First-principles data

- In₃GaSe₄ in I-42m: PET-OMat-S (machine-learned potential) volume 28 Å³/atom